Calculated properties

compound; case; method; remark; result
gas-phase dissociative ionization e⁻ + NbPhF4 → NbPhF3 + F⁺ + 2 e⁻; -; B2GP-PLYP-D3(BJ)//ωB97X-D3(BJ); not checked against measurements; reaction threshold energy from thermochemistry at 0 K 22.79 eV
amorphous In-Ga-Zn oxide (In:Ga:Zn = 1:2:1); Ga atom (bonded to 4 O at 1.78 to 1.87 Å), defect-free, quenched sample 6; LAK on r²SCAN geometries; "such values missed their lab check; a learned potential made the glass"; gallium-71 quadrupolar coupling C_Q 31.7 MHz
GaN (P63mc) with In on 2.78% of the Ga sites (1.2×10²¹ cm⁻³); periodic array of neutral dopants, at the undoped r2SCAN lattice, no spin-orbit coupling; TASK on r²SCAN geometries; not checked against measurements; host-band free-carrier count per dopant 0.00
alpha-germanium; interstitial Pt, charge-neutral; PBEsol (partly with r²SCAN force constants) + T-matrix and Boltzmann transport; "the same calculation in r2SCAN missed its lab check; from a small supercell, whose images affect the defect strongly; the host's gap nearly or wholly closes in this functional; rough, as an atom is too loosely held to be harmonic; sensitive to a small gap between the defect's levels"; "κ_lat(300 K) at a defect concentration of 1×10¹⁷ cm⁻³ 49.6 W m⁻¹ K⁻¹; lattice component of the thermal conductivity at room temperature with 1 × 10¹⁸ defects per cm³ 47.5 W m⁻¹ K⁻¹; phonon contribution to the thermal conductivity at room temperature with 1 × 10¹⁹ defects per cm³ 39.4 W m⁻¹ K⁻¹; phonon thermal conductivity at room temperature and a defect density of 1 × 10²⁰ cm⁻³ 22.3 W m⁻¹ K⁻¹; phononic thermal conductivity at room temperature with 1 × 10²¹ defects per cubic centimetre 8.19 W m⁻¹ K⁻¹"